According to r²SCAN+rVV10, the (110) surface of NaBi (space group P4/mmm) (4.8 Å film) has a work function of 2.9 eV.
At the r2SCAN level, the (10-10) surface of TiS (space group P63/mmc) (5.6 Å film) shows a work function of 4.0 eV.